crystal & space group & case & method & remark & result \\
\hline
zirconium(IV) oxide (ZrO$_{2}$) & Pca2$_{1}$ & Co interstitial & HSE & - & trap level E$_{t}$ − E$_{v}$ (+1/0) 4.21 eV; trap depth E$_{c}$ − E$_{t}$ (+1/0) 1.30 eV; trap level E$_{t}$ − E$_{v}$ (0/−1) 5.18 eV; trap depth E$_{c}$ − E$_{t}$ (0/−1) 0.32 eV \\
GaPoBr & P2$_{1}$/c & Sn atom occupying a Ga lattice site & DD-RSH-CAM & - & trap level E$_{t}$ − E$_{v}$ (+1/0) 1.54 eV; trap depth E$_{c}$ − E$_{t}$ (+1/0) 1.10 eV; trap level E$_{t}$ − E$_{v}$ (0/−1) 1.77 eV; trap depth E$_{c}$ − E$_{t}$ (0/−1) 0.87 eV \\
zinc fluorotitanate (ZnTiF$_{6}$) & R-3 & Nb atom occupying a Ti lattice site & HSE & - & trap level E$_{t}$ − E$_{v}$ (+1/0) 5.02 eV; trap depth E$_{c}$ − E$_{t}$ (+1/0) 1.52 eV \\
Ca$_{4}$Nb$_{2}$O$_{9}$ & P2$_{1}$/c & H interstitial & DD-RSH-CAM & - & trap level E$_{t}$ − E$_{v}$ (+1/0) 5.11 eV; trap depth E$_{c}$ − E$_{t}$ (+1/0) 1.15 eV; trap level E$_{t}$ − E$_{v}$ (0/−1) 5.33 eV; trap depth E$_{c}$ − E$_{t}$ (0/−1) 0.92 eV \\
AgCd$_{2}$AlO$_{4}$ & I-42m & Mg atom occupying an Al lattice site & r²SCAN with HSE06 band edges & further charges may be stable & trap level E$_{t}$ − E$_{v}$ (0/−1) 0.95 eV; trap depth E$_{c}$ − E$_{t}$ (0/−1) 0.41 eV \\
BaAu$_{2}$O$_{4}$ & I4$_{1}$/a & O vacancy & HSE & - & trap level E$_{t}$ − E$_{v}$ (0/−1) 2.12 eV; trap depth E$_{c}$ − E$_{t}$ (0/−1) 0.98 eV; trap level E$_{t}$ − E$_{v}$ (−1/−2) 2.76 eV; trap depth E$_{c}$ − E$_{t}$ (−1/−2) 0.34 eV \\
ordered Mg$_{0.5}$Zn$_{0.5}$S & P-4m2 & Eu atom occupying a Zn lattice site & r²SCAN with HSE06 band edges & - & trap level E$_{t}$ − E$_{v}$ (+1/0) 1.15 eV; trap depth E$_{c}$ − E$_{t}$ (+1/0) 2.66 eV \\
GaAl$_{2}$As$_{3}$ & Cc & C atom occupying an As lattice site, site 4a at 0.37 0.25 0.63 & r²SCAN with HSE06 band edges & - & trap level E$_{t}$ − E$_{v}$ (0/−1) 0.05 eV; trap depth E$_{c}$ − E$_{t}$ (0/−1) 2.03 eV \\
InTa(PO$_{4}$)$_{2}$(SO$_{4}$) & Cc & O vacancy, site 4a at 0.44 0.45 0.36 & HSE & further charges may be stable & trap level E$_{t}$ − E$_{v}$ (+2/0) 3.11 eV; trap depth E$_{c}$ − E$_{t}$ (+2/0) 1.93 eV \\
MgZn2Te3 & Cc & F on Te's site, site 4a at 0.37 0.41 0.11 & HSE & - & trap level E$_{t}$ − E$_{v}$ (+1/−1) 1.64 eV; trap depth E$_{c}$ − E$_{t}$ (+1/−1) 0.94 eV \\
scandium(III) iodide (ScI$_{3}$) & R-3 & I self-interstitial & r²SCAN+rVV10 with HSE06 band edges & - & trap level E$_{t}$ − E$_{v}$ (0/−1) 1.67 eV; trap depth E$_{c}$ − E$_{t}$ (0/−1) 1.38 eV \\
Ge(SeO$_{3}$)$_{2}$ & P2$_{1}$/c & N atom occupying an O lattice site, site 4e at 0.28 0.16 0.98 & HSE & - & trap level E$_{t}$ − E$_{v}$ (0/−1) 2.51 eV; trap depth E$_{c}$ − E$_{t}$ (0/−1) 3.32 eV \\